r2SCAN shifted to the HSE06 gap run on Nb4Co5Sb5 (I-4, no. 82) finished: n(0) = 4.22, high-frequency dielectric constant = 17.8, 589 nm refractive index = 5.99, birefringence Δn at long wavelengths = 0.015, birefringence at 589 nm = 0.094, direct absorption edge (α = 1 μm⁻¹) = 1.86 eV
r2SCAN shifted to the HSE06 gap with spin–orbit coupling run on Na2PbI4 (Cmmm, no. 65) finished: n(0) = 2.18, high-frequency dielectric constant = 4.75, 589 nm refractive index = 2.35, birefringence Δn at long wavelengths = 0.031, birefringence at 589 nm = 0.061, Abbe value = 7.9
r2SCAN+rVV10 run on Ba2SrTe2 (P4/mbm, no. 127) finished: average Bader volume of Ba = 31.4 Å^3, average Bader volume of Sr = 37.4 Å^3, average Bader volume of Te = 49.5 Å^3
DFT (r2SCAN) run on V2Pd3Pt4 (C2/m, no. 12) finished: elastic shear modulus = 96.0 GPa, Young's modulus = 251 GPa, Poisson's ratio ν = 0.31, crystallographic density Dx = 15.1 g cm⁻³, bulk modulus B = 219 GPa, universal anisotropy index A^U = 0.74
DFT (r2SCAN) run on RbBe2AlF8 (R-3m) finished: average partial charge on rubidium by Bader partitioning = 0.94 e, average partial charge on beryllium by Bader partitioning = 1.79 e, average partial charge on aluminum by Bader partitioning = 2.66 e, average partial charge on fluorine by Bader partitioning = -0.90 e
r2SCAN+rVV10 run on Rb2Bi2S3F2 (C2/m, no. 12) finished: Bi NQCC (absolute value) = 288 MHz, Bi NQR frequency ν_NQR (highest line) = 48.0 MHz, principal EFG component Vzz at the F site = 7.24 ×10²¹ V/m², EFG asymmetry (F) = 0.04
DFT (r2SCAN) run on La2GaAl5 (Amm2, no. 38) finished: nearest-neighbour Al–Al distance = 2.72 Å, first-neighbor distance r(Ga–Al) = 2.74 Å, first-neighbor distance r(La–Ga) = 3.21 Å, first-neighbor distance r(La–Al) = 3.23 Å
DFT (r2SCAN) run on ZnInGaSn (F-43m, no. 216) finished: average partial charge on zinc by Bader partitioning = -0.02 e, average partial charge on indium by Bader partitioning = 0.17 e, average partial charge on gallium by Bader partitioning = -0.08 e, average partial charge on tin by Bader partitioning = -0.07 e